Calculated properties

When substitutional Pt on the Ni site (Pt_Ni) in L10 NiCu (25% Pt) is calculated with GGA-PBE (remark: doubtful: the average over energy may be far from the value at the Fermi level itself, and can even change the other way), the density of states within about 0.4 eV of the Fermi energy is 1.039 states/eV per atom. When a neutral Se antisite on the Cu site (Se_Cu) in marcasite-type CuSe2 (24-atom cell) is calculated with GGA-PBE, the density of states within about 0.4 eV of the Fermi energy is 0.415 states/eV per atom. When Ti3VC2N2 (space group C2/m, No. 12) is calculated with revTPSS, the density of states within about 0.4 eV of the Fermi energy is 0.399 states/eV per atom. When Ti2GeSi3 (space group C2221) is calculated with GGA-PBE, the density of states within about 0.4 eV of the Fermi energy is 0.347 states/eV per atom. We ran r²SCAN on ThAu2Al2 (space group P4/nmm, No. 129) and found that its density of states within about 0.4 eV of the Fermi energy is 0.395 states/eV per atom. When Th3Al2 (space group P4/mbm) is calculated with GGA-PBEsol, the density of states within about 0.4 eV of the Fermi energy is 1.072 states/eV per atom. When K2TaCl6 (space group I4/mmm, No. 139) is calculated with MS2 (remark: doubtful: the average over energy may be far from the value at the Fermi level itself, and can even change the other way), the density of states within about 0.4 eV of the Fermi energy is 0.532 states/eV per atom. When a neutral vacant Nb site (Vac_Nb) in BaSrNb2O6 (space group P4/mmm, No. 123) (30-atom cell) is calculated with GGA-PBE, the density of states within about 0.4 eV of the Fermi energy is 0.106 states/eV per atom. We ran PBE+D3(BJ) on a neutral vacant S site (Vac_S) in TaNbSSe3 (space group P3m1, No. 156) (24-atom cell) (remark: doubtful) and found that its density of states within about 0.4 eV of the Fermi energy is 0.552 states/eV per atom. We ran GGA-PBE on Co substituting for Ni in TiNiSi4 (space group R-3m) (1 in 4) and found that its density of states within about 0.4 eV of the Fermi energy is 0.313 states/eV per atom. We ran GGA-PBEsol on NbCo2 (space group R-3m, No. 166) (under +0.5% of biaxial strain in the (111) plane) and found that its density of states within about 0.4 eV of the Fermi energy is 1.523 states/eV per atom. When substitutional Sb on the Nb site (Sb_Nb) in NbVN2 (space group Pmm2, No. 25) (25% Sb) is calculated with optB88-vdW (remark: doubtful: the average over energy may be far from the value at the Fermi level itself, and can even change the other way), the density of states within about 0.4 eV of the Fermi energy is 0.230 states/eV per atom. When substitutional Cl on the C site (Cl_C) in Hf2TiCN2 (space group P3m1, No. 156) (1 in 4) is calculated with r²SCAN, the density of states within about 0.4 eV of the Fermi energy is 0.325 states/eV per atom. When S substituting for Se (next to 3 Mo) in TaMoSe4 (space group P-6m2) (1 in 16) is calculated with PBE+D3(BJ), the density of states within about 0.4 eV of the Fermi energy is 0.364 states/eV per atom. When HfTiSi2 (space group Pmc21, No. 26) is calculated with AM05, the density of states within about 0.4 eV of the Fermi energy is 0.368 states/eV per atom. When substitutional Mg on the Tl site (Mg_Tl) in Li3TlTe3 (space group Pm-3m, No. 221) (1 in 8) is calculated with optB88-vdW (remark: doubtful), the density of states within about 0.4 eV of the Fermi energy is 0.422 states/eV per atom.